Calculated properties

monoclinic HfO2 in P21/c, Ca on Hf's site next to Nb on Hf's site, charge -2, spin 1/2, about C1 symmetry, nucleus: O with 1 Hf at 1.98 Å, 1 Nb at 1.99 Å and 1 Ca at 2.33 Å, 1.99 Å from the atom with the most spin by HSE06 hybrid DFT (remark: the sign means little, as η is near 1) => ¹⁷O NQCC 1.94 MHz, EFG asymmetry parameter η 0.96